Relaxed structures from a DFT study of the reaction B(C2H5)2* → BC2H5* + H* + C2H4(g) (β-hydride elimination; the group's β H atom goes to a surface Ge atom that is three or more bonds from its site) at the two atoms of one dimer (Ge-B(C2H5)2 and Ge-H) on otherwise clean Ge(001)-2×1

They can include metastable forms and reference structures, such as a clean host or a free molecule. Learned potentials proposed many of the starting structures, and made any amorphous part.

A slab (BC4Ge112H43), relaxed in r2SCAN+rVV10 with the first 64 atoms held:
160
Lattice="16.001 0 0 0 16.001 0 0 0 27.5" pbc="T T F"
H 2 0.829 6
H 6 0.829 6
H 10.001 0.829 6
H 14.001 0.829 6
H 2 3.171 6
H 6 3.171 6
H 10.001 3.171 6
H 14.001 3.171 6
H 2 4.829 6
H 6 4.829 6
H 10.001 4.829 6
H 14.001 4.829 6
H 2 7.171 6
H 6 7.171 6
H 10.001 7.171 6
H 14.001 7.171 6
H 2 8.83 6
H 6 8.83 6
H 10.001 8.83 6
H 14.001 8.83 6
H 2 11.172 6
H 6 11.172 6
H 10.001 11.172 6
H 14.001 11.172 6
H 2 12.83 6
H 6 12.83 6
H 10.001 12.83 6
H 14.001 12.83 6
H 2 15.172 6
H 6 15.172 6
H 10.001 15.172 6
H 14.001 15.172 6
Ge 2 2 7
Ge 6 2 7
Ge 10.001 2 7
Ge 14.001 2 7
Ge 2 6 7
Ge 6 6 7
Ge 10.001 6 7
Ge 14.001 6 7
Ge 2 10.001 7
Ge 6 10.001 7
Ge 10.001 10.001 7
Ge 14.001 10.001 7
Ge 2 14.001 7
Ge 6 14.001 7
Ge 10.001 14.001 7
Ge 14.001 14.001 7
Ge 0 2 8.414
Ge 4 2 8.414
Ge 8.001 2 8.414
Ge 12.001 2 8.414
Ge 0 6 8.414
Ge 4 6 8.414
Ge 8.001 6 8.414
Ge 12.001 6 8.414
Ge 0 10.001 8.414
Ge 4 10.001 8.414
Ge 8.001 10.001 8.414
Ge 12.001 10.001 8.414
Ge 0 14.001 8.414
Ge 4 14.001 8.414
Ge 8.001 14.001 8.414
Ge 12.001 14.001 8.414
Ge 4.014 0 9.827
Ge 7.939 0 9.825
Ge 12.009 0 9.828
Ge 15.936 0 9.824
Ge 4.058 3.999 9.821
Ge 7.987 3.997 9.82
Ge 12.061 3.998 9.824
Ge 15.981 4.002 9.828
Ge 4.012 8 9.825
Ge 7.952 8.001 9.821
Ge 12.023 7.999 9.82
Ge 15.936 8.001 9.827
Ge 4.059 12.002 9.822
Ge 7.988 12.004 9.82
Ge 12.062 12.003 9.823
Ge 15.982 12 9.827
Ge 1.967 0.002 11.145
Ge 2.029 4.005 11.145
Ge 10.026 4.001 11.14
Ge 1.968 8.002 11.148
Ge 9.984 7.999 11.139
Ge 2.03 12.002 11.144
Ge 10.028 12.005 11.139
Ge 9.965 -0.001 11.156
Ge 13.97 0 11.33
Ge 6.029 3.992 11.32
Ge 14.024 4.009 11.338
Ge 5.98 7.999 11.317
Ge 13.972 8 11.339
Ge 6.029 12.005 11.321
Ge 14.025 11.993 11.337
Ge 5.973 15.999 11.332
Ge 2.001 2.004 12.532
Ge 10.004 2.007 12.538
Ge 2.002 6.002 12.54
Ge 10.043 5.993 12.508
Ge 2.003 10.004 12.535
Ge 10.054 10.008 12.499
Ge 2 14.002 12.534
Ge 10.003 13.996 12.544
Ge 6.002 1.999 12.793
Ge 14.002 2.001 12.789
Ge 5.996 5.996 12.769
Ge 13.979 6.003 12.811
Ge 5.994 10.001 12.771
Ge 13.982 9.998 12.809
Ge 6.003 13.998 12.793
Ge 14 13.999 12.789
Ge 8.12 9.954 14.039
Ge 0.089 1.873 14.128
Ge 8.088 1.86 14.137
Ge 3.914 2.128 14.126
Ge 11.918 2.13 14.131
Ge 3.922 5.87 14.133
Ge 11.872 5.913 14.129
Ge 8.109 6.042 14.054
Ge 0.082 6.129 14.129
Ge 0.084 9.87 14.127
Ge 3.917 10.131 14.13
Ge 11.876 10.089 14.125
Ge 3.915 13.871 14.129
Ge 11.92 13.868 14.138
Ge 0.086 14.127 14.127
Ge 8.087 14.132 14.142
Ge 3.014 -0.001 14.913
Ge 11.019 -0.001 14.915
Ge 0.988 4.003 14.918
Ge 9.034 3.96 14.929
Ge 3.021 7.999 14.916
Ge 0.983 11.997 14.914
Ge 9.038 12.031 14.932
Ge 11.287 8.005 15.296
Ge 8.774 8.001 15.384
Ge 0.624 -0.001 15.738
Ge 3.383 3.997 15.743
Ge 11.419 4.014 15.733
Ge 0.632 8 15.738
Ge 3.376 12.002 15.743
Ge 11.42 11.979 15.733
Ge 8.628 15.999 15.746
H 6.245 10.16 16.472
H 11.771 8.007 16.761
H 6.806 6.138 17.145
B 7.877 8.082 17.25
H 9.25 5.703 17.537
C 6.315 9.983 17.549
H 8.466 10.215 17.646
H 5.532 9.268 17.815
C 7.351 6.751 17.873
C 7.721 9.469 17.943
H 6.089 10.925 18.052
C 8.576 5.946 18.363
H 6.677 6.932 18.718
H 8.266 5.009 18.828
H 7.765 9.372 19.034
H 9.158 6.506 19.097

A slab (BC4Ge112H43), relaxed in r2SCAN+rVV10 with the first 64 atoms held:
160
Lattice="16.001 0 0 0 16.001 0 0 0 27.5" pbc="T T F"
H 2 0.829 6
H 6 0.829 6
H 10.001 0.829 6
H 14.001 0.829 6
H 2 3.171 6
H 6 3.171 6
H 10.001 3.171 6
H 14.001 3.171 6
H 2 4.829 6
H 6 4.829 6
H 10.001 4.829 6
H 14.001 4.829 6
H 2 7.171 6
H 6 7.171 6
H 10.001 7.171 6
H 14.001 7.171 6
H 2 8.83 6
H 6 8.83 6
H 10.001 8.83 6
H 14.001 8.83 6
H 2 11.172 6
H 6 11.172 6
H 10.001 11.172 6
H 14.001 11.172 6
H 2 12.83 6
H 6 12.83 6
H 10.001 12.83 6
H 14.001 12.83 6
H 2 15.172 6
H 6 15.172 6
H 10.001 15.172 6
H 14.001 15.172 6
Ge 2 2 7
Ge 6 2 7
Ge 10.001 2 7
Ge 14.001 2 7
Ge 2 6 7
Ge 6 6 7
Ge 10.001 6 7
Ge 14.001 6 7
Ge 2 10.001 7
Ge 6 10.001 7
Ge 10.001 10.001 7
Ge 14.001 10.001 7
Ge 2 14.001 7
Ge 6 14.001 7
Ge 10.001 14.001 7
Ge 14.001 14.001 7
Ge 0 2 8.414
Ge 4 2 8.414
Ge 8.001 2 8.414
Ge 12.001 2 8.414
Ge 0 6 8.414
Ge 4 6 8.414
Ge 8.001 6 8.414
Ge 12.001 6 8.414
Ge 0 10.001 8.414
Ge 4 10.001 8.414
Ge 8.001 10.001 8.414
Ge 12.001 10.001 8.414
Ge 0 14.001 8.414
Ge 4 14.001 8.414
Ge 8.001 14.001 8.414
Ge 12.001 14.001 8.414
Ge 4.062 0 9.82
Ge 7.99 0 9.823
Ge 12.069 0 9.819
Ge 15.988 0.001 9.826
Ge 4.016 4.001 9.825
Ge 7.942 3.999 9.825
Ge 12.012 3.998 9.822
Ge 15.938 4.001 9.825
Ge 4.067 8.001 9.826
Ge 7.98 8.001 9.822
Ge 12.05 8 9.82
Ge 15.988 8.001 9.827
Ge 4.019 11.999 9.826
Ge 7.942 12.002 9.825
Ge 12.014 12.002 9.822
Ge 15.94 12 9.825
Ge 2.034 0 11.144
Ge 10.04 0.001 11.136
Ge 1.968 4 11.144
Ge 9.975 4.006 11.148
Ge 2.035 8.001 11.146
Ge 10.022 8.001 11.141
Ge 1.971 11.999 11.145
Ge 9.976 11.996 11.147
Ge 6.027 -0.001 11.322
Ge 14.031 0.002 11.331
Ge 5.973 4.009 11.331
Ge 13.966 4 11.329
Ge 6.029 8.001 11.339
Ge 14.018 8.001 11.32
Ge 5.975 11.99 11.334
Ge 13.968 12.004 11.328
Ge 1.998 2 12.534
Ge 10.002 1.997 12.526
Ge 1.998 5.999 12.536
Ge 9.954 6.002 12.518
Ge 2.001 10.001 12.54
Ge 9.958 10 12.518
Ge 2.001 14 12.532
Ge 10.005 14.006 12.523
Ge 5.991 1.999 12.777
Ge 13.998 2.002 12.794
Ge 6.02 5.998 12.804
Ge 14 6.007 12.788
Ge 6.024 10 12.809
Ge 14.004 9.996 12.783
Ge 5.993 14.001 12.78
Ge 14.001 14.002 12.793
Ge 3.913 1.871 14.127
Ge 11.909 1.857 14.134
Ge 0.085 2.128 14.129
Ge 8.078 2.116 14.105
Ge 0.085 5.869 14.134
Ge 8.116 5.94 14.125
Ge 11.878 6.041 14.086
Ge 3.921 6.127 14.123
Ge 3.924 9.867 14.129
Ge 11.885 9.968 14.081
Ge 0.086 10.127 14.135
Ge 8.124 10.065 14.134
Ge 0.089 13.87 14.128
Ge 8.084 13.885 14.103
Ge 3.913 14.127 14.127
Ge 11.914 14.156 14.13
Ge 8.979 0.001 14.912
Ge 10.944 3.95 14.923
Ge 3.016 4.002 14.914
Ge 0.989 7.997 14.921
Ge 3.019 11.994 14.917
Ge 10.955 12.061 14.914
Ge 0.988 15.999 14.914
Ge 8.6 7.995 15.401
Ge 11.114 8.009 15.365
Ge 3.378 -0.002 15.74
Ge 0.624 3.996 15.744
Ge 8.567 4.001 15.687
Ge 3.382 7.995 15.74
Ge 0.626 12.001 15.744
Ge 8.585 12.009 15.692
Ge 11.372 0.003 15.752
H 6.228 10.136 16.71
H 11.741 8.009 16.772
H 6.974 5.951 17.278
B 7.84 8.023 17.343
C 6.346 9.961 17.784
H 8.502 10.111 17.848
C 7.331 6.7 17.99
H 9.384 5.921 18.089
H 5.544 9.29 18.096
C 7.74 9.375 18.115
H 6.207 10.92 18.286
H 6.524 6.895 18.705
C 8.543 6.119 18.759
H 8.277 5.173 19.233
H 7.797 9.212 19.197
H 8.888 6.805 19.535

A slab (BC4Ge112H43), relaxed in r2SCAN+rVV10 with the first 64 atoms held:
160
Lattice="16.001 0 0 0 16.001 0 0 0 27.5" pbc="T T F"
H 2 0.829 6
H 6 0.829 6
H 10.001 0.829 6
H 14.001 0.829 6
H 2 3.171 6
H 6 3.171 6
H 10.001 3.171 6
H 14.001 3.171 6
H 2 4.829 6
H 6 4.829 6
H 10.001 4.829 6
H 14.001 4.829 6
H 2 7.171 6
H 6 7.171 6
H 10.001 7.171 6
H 14.001 7.171 6
H 2 8.83 6
H 6 8.83 6
H 10.001 8.83 6
H 14.001 8.83 6
H 2 11.172 6
H 6 11.172 6
H 10.001 11.172 6
H 14.001 11.172 6
H 2 12.83 6
H 6 12.83 6
H 10.001 12.83 6
H 14.001 12.83 6
H 2 15.172 6
H 6 15.172 6
H 10.001 15.172 6
H 14.001 15.172 6
Ge 2 2 7
Ge 6 2 7
Ge 10.001 2 7
Ge 14.001 2 7
Ge 2 6 7
Ge 6 6 7
Ge 10.001 6 7
Ge 14.001 6 7
Ge 2 10.001 7
Ge 6 10.001 7
Ge 10.001 10.001 7
Ge 14.001 10.001 7
Ge 2 14.001 7
Ge 6 14.001 7
Ge 10.001 14.001 7
Ge 14.001 14.001 7
Ge 0 2 8.414
Ge 4 2 8.414
Ge 8.001 2 8.414
Ge 12.001 2 8.414
Ge 0 6 8.414
Ge 4 6 8.414
Ge 8.001 6 8.414
Ge 12.001 6 8.414
Ge 0 10.001 8.414
Ge 4 10.001 8.414
Ge 8.001 10.001 8.414
Ge 12.001 10.001 8.414
Ge 0 14.001 8.414
Ge 4 14.001 8.414
Ge 8.001 14.001 8.414
Ge 12.001 14.001 8.414
Ge 4.014 -0.001 9.827
Ge 7.938 0 9.825
Ge 12.01 0 9.828
Ge 15.936 0 9.824
Ge 4.059 3.999 9.821
Ge 7.987 3.997 9.819
Ge 12.061 3.998 9.824
Ge 15.982 4.002 9.828
Ge 4.012 8 9.825
Ge 7.951 8.001 9.821
Ge 12.023 7.999 9.82
Ge 15.936 8.001 9.827
Ge 4.06 12.002 9.821
Ge 7.987 12.004 9.82
Ge 12.064 12.003 9.822
Ge 15.984 12 9.827
Ge 1.967 0.001 11.144
Ge 2.03 4.002 11.144
Ge 10.026 4 11.14
Ge 1.968 8.001 11.148
Ge 9.983 7.998 11.138
Ge 2.031 12.001 11.144
Ge 10.029 12.005 11.136
Ge 9.964 -0.001 11.156
Ge 13.97 0 11.331
Ge 6.029 3.992 11.319
Ge 14.025 4.009 11.338
Ge 5.979 7.999 11.317
Ge 13.972 8 11.339
Ge 6.03 12.006 11.321
Ge 14.027 11.994 11.337
Ge 5.973 15.999 11.333
Ge 2.001 2.002 12.532
Ge 10.006 2.005 12.538
Ge 2.001 6 12.54
Ge 10.044 5.993 12.508
Ge 2.004 10.003 12.536
Ge 10.057 10.008 12.495
Ge 2.001 14.002 12.535
Ge 10.005 13.995 12.543
Ge 6.003 2 12.793
Ge 14.003 2.002 12.79
Ge 5.995 5.995 12.769
Ge 13.98 6.003 12.811
Ge 5.995 10.001 12.771
Ge 13.985 9.999 12.809
Ge 6.004 13.998 12.794
Ge 14.002 14 12.79
Ge 8.123 9.957 14.034
Ge 0.09 1.873 14.128
Ge 8.09 1.861 14.136
Ge 3.914 2.129 14.126
Ge 11.92 2.131 14.134
Ge 3.922 5.869 14.132
Ge 11.873 5.915 14.13
Ge 8.108 6.042 14.055
Ge 0.082 6.131 14.13
Ge 0.085 9.87 14.128
Ge 3.92 10.132 14.132
Ge 11.878 10.091 14.123
Ge 3.916 13.871 14.129
Ge 11.921 13.87 14.138
Ge 0.087 14.129 14.128
Ge 8.088 14.136 14.142
Ge 3.014 -0.001 14.913
Ge 11.02 0 14.918
Ge 0.986 4.004 14.919
Ge 9.036 3.962 14.928
Ge 3.023 8 14.915
Ge 0.984 11.998 14.914
Ge 9.038 12.034 14.933
Ge 11.289 8.008 15.295
Ge 8.778 8.002 15.377
Ge 0.624 0 15.74
Ge 8.629 0 15.746
Ge 3.381 3.998 15.743
Ge 11.419 4.017 15.736
Ge 0.634 8.001 15.739
Ge 3.377 12.003 15.745
Ge 11.421 11.98 15.735
H 6.238 10.165 16.51
H 11.771 8.01 16.76
H 6.784 6.187 17.147
B 7.886 8.116 17.241
H 9.224 5.748 17.614
C 6.379 10.06 17.59
H 8.539 10.236 17.589
C 7.318 6.809 17.874
C 7.788 9.513 17.926
H 5.592 9.399 17.96
H 6.227 11.044 18.037
C 8.523 6.002 18.413
H 6.627 7.017 18.699
H 8.191 5.072 18.876
H 7.879 9.427 19.015
H 9.08 6.567 19.164

A slab (BC2Ge112H39), relaxed in r2SCAN+rVV10 with the first 64 atoms held:
154
Lattice="16.001 0 0 0 16.001 0 0 0 27.5" pbc="T T F"
H 2 0.829 6
H 6 0.829 6
H 10.001 0.829 6
H 14.001 0.829 6
H 2 3.171 6
H 6 3.171 6
H 10.001 3.171 6
H 14.001 3.171 6
H 2 4.829 6
H 6 4.829 6
H 10.001 4.829 6
H 14.001 4.829 6
H 2 7.171 6
H 6 7.171 6
H 10.001 7.171 6
H 14.001 7.171 6
H 2 8.83 6
H 6 8.83 6
H 10.001 8.83 6
H 14.001 8.83 6
H 2 11.172 6
H 6 11.172 6
H 10.001 11.172 6
H 14.001 11.172 6
H 2 12.83 6
H 6 12.83 6
H 10.001 12.83 6
H 14.001 12.83 6
H 2 15.172 6
H 6 15.172 6
H 10.001 15.172 6
H 14.001 15.172 6
Ge 2 2 7
Ge 6 2 7
Ge 10.001 2 7
Ge 14.001 2 7
Ge 2 6 7
Ge 6 6 7
Ge 10.001 6 7
Ge 14.001 6 7
Ge 2 10.001 7
Ge 6 10.001 7
Ge 10.001 10.001 7
Ge 14.001 10.001 7
Ge 2 14.001 7
Ge 6 14.001 7
Ge 10.001 14.001 7
Ge 14.001 14.001 7
Ge 0 2 8.414
Ge 4 2 8.414
Ge 8.001 2 8.414
Ge 12.001 2 8.414
Ge 0 6 8.414
Ge 4 6 8.414
Ge 8.001 6 8.414
Ge 12.001 6 8.414
Ge 0 10.001 8.414
Ge 4 10.001 8.414
Ge 8.001 10.001 8.414
Ge 12.001 10.001 8.414
Ge 0 14.001 8.414
Ge 4 14.001 8.414
Ge 8.001 14.001 8.414
Ge 12.001 14.001 8.414
Ge 7.934 0.001 9.826
Ge 12.018 0 9.828
Ge 15.944 0 9.821
Ge 4.029 3.995 9.817
Ge 7.975 4 9.824
Ge 12.047 4.005 9.834
Ge 15.982 3.998 9.822
Ge 4.005 7.998 9.827
Ge 7.943 8.001 9.824
Ge 12.041 8.001 9.818
Ge 15.954 8 9.825
Ge 0.001 12.004 9.82
Ge 4.052 11.999 9.825
Ge 7.98 12.002 9.824
Ge 12.077 12.003 9.82
Ge 4.009 15.998 9.821
Ge 9.967 0.018 11.147
Ge 9.992 8.036 11.12
Ge 10.035 12.031 11.125
Ge 1.971 15.998 11.146
Ge 2.011 4.009 11.16
Ge 10.006 4.05 11.165
Ge 1.971 7.998 11.166
Ge 2.03 11.987 11.161
Ge 13.979 -0.001 11.329
Ge 6.001 3.973 11.304
Ge 14.026 4.004 11.328
Ge 5.975 7.982 11.325
Ge 13.99 8.001 11.334
Ge 6.024 11.983 11.332
Ge 14.049 12.001 11.322
Ge 5.965 15.982 11.327
Ge 1.997 1.995 12.528
Ge 10.014 2.028 12.537
Ge 2.018 5.995 12.549
Ge 10.055 6.075 12.535
Ge 2.042 10 12.548
Ge 10.096 10.035 12.487
Ge 2.006 14.001 12.533
Ge 10.016 14.017 12.54
Ge 5.968 1.982 12.783
Ge 14.029 2 12.785
Ge 5.888 5.958 12.76
Ge 14.037 5.996 12.797
Ge 5.926 9.976 12.797
Ge 14.067 10.011 12.785
Ge 5.988 13.982 12.793
Ge 14.038 14 12.785
Ge 8.051 5.866 13.994
Ge 8.115 10.006 13.993
Ge 8.064 1.759 14.105
Ge 0.103 1.867 14.137
Ge 3.895 2.127 14.139
Ge 11.941 2.118 14.125
Ge 11.918 5.892 14.106
Ge 0.111 6.163 14.15
Ge 0.134 9.836 14.146
Ge 11.956 10.146 14.077
Ge 3.91 13.854 14.141
Ge 11.949 13.882 14.118
Ge 0.112 14.117 14.142
Ge 8.087 14.114 14.122
Ge 3.845 5.935 14.168
Ge 3.865 10.044 14.175
Ge 9.093 3.807 14.881
Ge 0.989 4.014 14.894
Ge 1.019 11.978 14.904
Ge 9.095 12.045 14.926
Ge 3.014 15.988 14.919
Ge 11.028 15.994 14.922
Ge 11.497 8.035 15.248
Ge 3.193 7.992 15.361
Ge 9.01 8.209 15.389
Ge 3.356 4.009 15.726
Ge 11.445 4.01 15.732
Ge 3.395 11.974 15.734
Ge 11.474 11.994 15.726
Ge 0.645 7.997 15.807
Ge 0.624 15.995 15.751
Ge 8.631 15.953 15.753
B 7.801 6.756 15.904
H 6.469 4.195 16.271
H 5.845 6.581 16.682
H 3.892 7.991 16.744
H 11.904 8.035 16.736
C 6.844 6.22 16.989
C 6.789 4.701 17.185
H 7.768 4.307 17.474
H 7.04 6.722 17.943
H 6.081 4.433 17.97
